First-principles data

crystal & symmetry & case & functional & formation energy [eV] \\
\hline
lithium titanium nitride Li$_2$TiN$_2$ & P$\bar{3}$m1 & neutral nitrogen vacancy defect (Vac$_{N}$), N-rich growth conditions & r2SCAN meta-GGA & 3.12 \\
lutetium zirconium oxide Lu$_2$ZrO$_5$ & C2/c & neutral oxygen vacancy defect (Vac$_{O}$), O-rich growth conditions & HSE06 hybrid DFT & 6.77 \\
Zn2BeSe3 & I-4m2 & neutral Se vacancy, Se-rich & r2SCAN+rVV10 & 3.70 \\
NiZnGeO$_4$ & P4$_1$22 & neutral oxygen vacancy defect (Vac$_{O}$), O-rich growth conditions & r2SCAN+U & 5.01 \\